Computed values

PBEsol predicts that Fe_Mg⁰ in MgFe2 (space group P63/mmc, No. 194) (36-atom host supercell, Mg-rich regime) has a defect formation energy of 0.16 eV.
PBEsol gives Ir_i⁰ in Y2IrRh3Ge4 (space group P-4m2, No. 115) (supercell size: 30 atoms, reference: pure elements) a defect formation energy of 2.34 eV.